C6H5O⁻(aq), singlet; ligand, in any protonation state: phenolate
functional: ωB97M-V/SMD//B3LYP-D4 with no outer waters
intrinsic atomic orbital charge on the most negative donor atom: -0.88 e

CH2O2 dissolved in water, singlet, protonated at carboxyl O; ligand, in any protonation state: formate
functional: ωB97M-V/SMD//B3LYP-D4 with no outer waters
intrinsic atomic orbital charge on the most negative donor atom: -0.60 e
intrinsic atomic orbital charge on the most positive H: 0.425 e

aqueous C4H6O6, singlet, protonated at alcohol O ×2 and carboxyl O ×2; ligand, in any protonation state: L-tartrate
functional: ωB97M-V/SMD//B3LYP-D4 with no outer waters
intrinsic atomic orbital charge on the most negative donor atom: -0.63 e
intrinsic atomic orbital charge on the most positive H: 0.438 e

C6H6O dissolved in water, singlet; ligand, in any protonation state: phenolate
functional: ωB97M-V/SMD//B3LYP-D4 with no outer waters
intrinsic atomic orbital charge on the most negative donor atom: -0.57 e
intrinsic atomic orbital charge on the most positive H: 0.419 e

aqueous H2O2, singlet, protonated at O ×2; ligand, in any protonation state: peroxide
functional: ωB97M-V/SMD//B3LYP-D4 with no outer waters
intrinsic atomic orbital charge on the most negative donor atom: -0.43 e
intrinsic atomic orbital charge on the most positive H: 0.427 e

C4H8NO4⁺(aq), singlet, protonated at amine N and carboxyl O ×2; ligand, in any protonation state: iminodiacetate
functional: ωB97M-V/SMD//B3LYP-D4 with no outer waters
intrinsic atomic orbital charge on the most negative donor atom: -0.58 e
intrinsic atomic orbital charge on the most positive H: 0.440 e

aqueous C4H16N3³⁺, singlet, protonated at amine N ×3; ligand, in any protonation state: diethylenetriamine
functional: ωB97M-V/SMD//B3LYP-D4 with no outer waters
intrinsic atomic orbital charge on the most negative donor atom: -0.46 e
intrinsic atomic orbital charge on the most positive H: 0.401 e

C2H6NO2⁺(aq), singlet, protonated at amine N and carboxyl O; ligand, in any protonation state: glycinate
functional: ωB97M-V/SMD//B3LYP-D4 with no outer waters
intrinsic atomic orbital charge on the most negative donor atom: -0.58 e
intrinsic atomic orbital charge on the most positive H: 0.439 e

C8H5O4⁻(aq), singlet, protonated at carboxyl O; ligand, in any protonation state: phthalate
functional: ωB97M-V/SMD//B3LYP-D4 with no outer waters
intrinsic atomic orbital charge on the most negative donor atom: -0.76 e
intrinsic atomic orbital charge on the most positive H: 0.432 e